Computed values

With DFT (r2SCAN), we obtain for Zr2Ni2P3 in #12 a mean Bader basin volume (Zr) of 13.2 Å³, a mean Bader basin volume (Ni) of 11.7 Å³ and a mean Bader basin volume (P) of 18.6 Å³.
With r²SCAN+rVV10, we obtain for C14H12O3 in P-1 a mean Bader basin volume (C) of 10.4 Å³, a mean Bader basin volume (H) of 6.3 Å³ and a mean Bader basin volume (O) of 15.4 Å³.
With DFT (r2SCAN), we obtain for Cu11Ga9 in #10 a mean Bader basin volume (Cu) of 12.7 Å³ and a mean Bader basin volume (Ga) of 14.9 Å³.
Calculations on TiV in #6 with DFT (r2SCAN) yield a mean Bader basin volume (Ti) of 14.3 Å³ and a mean Bader basin volume (V) of 17.6 Å³.
With DFT (r2SCAN), we obtain for VCo5Ga2 in I4/mmm a mean Bader basin volume (V) of 9.3 Å³, a mean Bader basin volume (Co) of 11.9 Å³ and a mean Bader basin volume (Ga) of 12.1 Å³.
Calculations on K2Sc2Bi2Se in I4/mmm with r²SCAN+rVV10 yield a mean Bader basin volume (K) of 25.4 Å³, a mean Bader basin volume (Sc) of 12.8 Å³, a mean Bader basin volume (Bi) of 61.0 Å³ and a mean Bader basin volume (Se) of 30.2 Å³.
Calculations on DyMnGe in #62 with DFT (r2SCAN) yield a mean Bader basin volume (Dy) of 17.5 Å³, a mean Bader basin volume (Mn) of 16.3 Å³ and a mean Bader basin volume (Ge) of 25.4 Å³.
With r²SCAN+rVV10, we obtain for FrAuNpTe3 in #63 a mean Bader basin volume (Fr) of 42.4 Å³, a mean Bader basin volume (Au) of 26.3 Å³, a mean Bader basin volume (Np) of 21.8 Å³ and a mean Bader basin volume (Te) of 41.5 Å³.
With r²SCAN+U, we obtain for AgPuRuO6 in C2/c a mean Bader basin volume (Ag) of 16.3 Å³, a mean Bader basin volume (Pu) of 15.4 Å³, a mean Bader basin volume (Ru) of 10.0 Å³ and a mean Bader basin volume (O) of 13.0 Å³.
Calculations on MgPdAuIn in #216 with DFT (r2SCAN) yield a mean Bader basin volume (Mg) of 5.7 Å³, a mean Bader basin volume (Pd) of 21.8 Å³, a mean Bader basin volume (Au) of 25.3 Å³ and a mean Bader basin volume (In) of 17.1 Å³.
Calculations on C15H11ClLiN3O4 in #2 with r²SCAN+rVV10 yield a mean Bader basin volume (Li) of 3.2 Å³, a mean Bader basin volume (C) of 10.2 Å³, a mean Bader basin volume (O) of 17.0 Å³, a mean Bader basin volume (N) of 14.7 Å³, a mean Bader basin volume (H) of 6.3 Å³ and a mean Bader basin volume (Cl) of 5.3 Å³.
Calculations on C10H6N2O4S2 in #14 with r²SCAN+rVV10 yield a mean Bader basin volume (C) of 7.9 Å³, a mean Bader basin volume (H) of 6.5 Å³, a mean Bader basin volume (O) of 18.1 Å³, a mean Bader basin volume (N) of 11.1 Å³ and a mean Bader basin volume (S) of 24.3 Å³.
With DFT (r2SCAN), we obtain for In2GaSn in #123 a mean Bader basin volume (In) of 24.6 Å³, a mean Bader basin volume (Ga) of 22.1 Å³ and a mean Bader basin volume (Sn) of 27.4 Å³.
With r²SCAN+rVV10, we obtain for Rb2CdCl2F2 in #139 a mean Bader basin volume (Rb) of 25.1 Å³, a mean Bader basin volume (Cd) of 14.5 Å³, a mean Bader basin volume (Cl) of 33.6 Å³ and a mean Bader basin volume (F) of 14.8 Å³.
Calculations on Ba2AuNpS5 in #36 with r²SCAN+rVV10 yield a mean Bader basin volume (Ba) of 25.7 Å³, a mean Bader basin volume (Au) of 23.6 Å³, a mean Bader basin volume (Np) of 18.8 Å³ and a mean Bader basin volume (S) of 27.7 Å³.
Calculations on Cs4Re6(CN)4S9 in P-1 with r²SCAN+rVV10 yield a mean Bader basin volume (Cs) of 38.4 Å³, a mean Bader basin volume (Re) of 13.2 Å³, a mean Bader basin volume (C) of 12.2 Å³, a mean Bader basin volume (N) of 24.2 Å³ and a mean Bader basin volume (S) of 28.6 Å³.
Calculations on YMgCu2 in #38 with DFT (r2SCAN) yield a mean Bader basin volume (Y) of 17.0 Å³, a mean Bader basin volume (Mg) of 8.1 Å³ and a mean Bader basin volume (Cu) of 26.0 Å³.
With r²SCAN+rVV10, we obtain for Tl4TeBrF in P21/m a mean Bader basin volume (Tl) of 30.5 Å³, a mean Bader basin volume (Te) of 41.0 Å³, a mean Bader basin volume (Br) of 37.9 Å³ and a mean Bader basin volume (F) of 14.4 Å³.
With r²SCAN+rVV10, we obtain for RbK2BAs2 in C2/c a mean Bader basin volume (Rb) of 29.8 Å³, a mean Bader basin volume (K) of 23.8 Å³, a mean Bader basin volume (B) of 16.8 Å³ and a mean Bader basin volume (As) of 46.8 Å³.
With DFT (r2SCAN), we obtain for WMnP in P21/m a mean Bader basin volume (W) of 14.0 Å³, a mean Bader basin volume (Mn) of 9.6 Å³ and a mean Bader basin volume (P) of 14.1 Å³.
Calculations on Ti3IrSe6 in #148 with DFT (r2SCAN) yield a mean Bader basin volume (Ti) of 9.9 Å³, a mean Bader basin volume (Ir) of 17.4 Å³ and a mean Bader basin volume (Se) of 25.0 Å³.
Calculations on RhPdGa2 in #123 with DFT (r2SCAN) yield a mean Bader basin volume (Rh) of 16.4 Å³, a mean Bader basin volume (Pd) of 16.7 Å³ and a mean Bader basin volume (Ga) of 11.7 Å³.
With r²SCAN+rVV10, we obtain for SnO2Se2Cl8 in #15 a mean Bader basin volume (Sn) of 11.8 Å³, a mean Bader basin volume (O) of 16.4 Å³, a mean Bader basin volume (Se) of 15.8 Å³ and a mean Bader basin volume (Cl) of 31.2 Å³.
With DFT (r2SCAN), we obtain for Ba2EuBiO6 in #2 a mean Bader basin volume (Ba) of 23.8 Å³, a mean Bader basin volume (Eu) of 14.5 Å³, a mean Bader basin volume (Bi) of 12.2 Å³ and a mean Bader basin volume (O) of 14.7 Å³.
With r²SCAN+rVV10, we obtain for C20H17O2P in #9 a mean Bader basin volume (C) of 11.6 Å³, a mean Bader basin volume (H) of 6.3 Å³, a mean Bader basin volume (P) of 4.9 Å³ and a mean Bader basin volume (O) of 17.3 Å³.
Calculations on Mg2MoCo5B2 in #127 with DFT (r2SCAN) yield a mean Bader basin volume (Mg) of 5.0 Å³, a mean Bader basin volume (Mo) of 15.1 Å³, a mean Bader basin volume (Co) of 13.5 Å³ and a mean Bader basin volume (B) of 8.5 Å³.
With r²SCAN+rVV10, we obtain for Sr2UP3 in #12 a mean Bader basin volume (Sr) of 19.4 Å³, a mean Bader basin volume (U) of 20.5 Å³ and a mean Bader basin volume (P) of 33.1 Å³.
Calculations on C19H12N2O2 in #20 with r²SCAN+rVV10 yield a mean Bader basin volume (C) of 10.0 Å³, a mean Bader basin volume (H) of 6.6 Å³, a mean Bader basin volume (O) of 15.8 Å³ and a mean Bader basin volume (N) of 13.4 Å³.
Calculations on Cu3MgCr4O12 in #204 with r²SCAN+U yield a mean Bader basin volume (Cu) of 8.7 Å³, a mean Bader basin volume (Mg) of 5.6 Å³, a mean Bader basin volume (Cr) of 6.9 Å³ and a mean Bader basin volume (O) of 10.6 Å³.
Calculations on C22H18Cr2HgO10 in P-1 with r²SCAN+rVV10 yield a mean Bader basin volume (Cr) of 8.5 Å³, a mean Bader basin volume (Hg) of 30.0 Å³, a mean Bader basin volume (H) of 6.1 Å³, a mean Bader basin volume (C) of 9.3 Å³ and a mean Bader basin volume (O) of 17.6 Å³.
Calculations on ordered CaTe0.5Se0.5 in #123 with r²SCAN+rVV10 yield a mean Bader basin volume (Ca) of 14.3 Å³, a mean Bader basin volume (Te) of 46.0 Å³ and a mean Bader basin volume (Se) of 41.4 Å³.
With DFT (r2SCAN), we obtain for SrIr3Sn2 in #191 a mean Bader basin volume (Sr) of 18.4 Å³, a mean Bader basin volume (Ir) of 23.3 Å³ and a mean Bader basin volume (Sn) of 16.9 Å³.